wurtzite aluminium nitride (P6₃mc), Na_Al, charge 0, spin 1, about Cs symmetry, nucleus: Al with 4 N at 1.87 to 1.91 Å, 1.91 Å from the atom with the most spin, mean of 2 alike; r2SCAN on HSE06 geometries (remark: the isotropic part lacks core polarization); a_iso(²⁷Al) -11.7 MHz; ²⁷Al anisotropic hyperfine constant b (A∥ = a + 2b) 0.41 MHz
alpha-Al2O3 (R-3c), La on Al's site next to Y on Al's site, charge +2, spin 1, about C1 symmetry, nucleus: Al with 5 O at 1.78 to 2.01 Å, 2.28 Å from the atom with the most spin; PBEsol on HSE06 geometries (remark: the isotropic part lacks core polarization); a_iso(²⁷Al) -5.38 MHz; ²⁷Al anisotropic hyperfine constant b (A∥ = a + 2b) -0.27 MHz